pseudocubic Si3P4 (space group P-43m, cubic) was studied in WC, where its average volume per atom equals 18.3 Å^3/atom.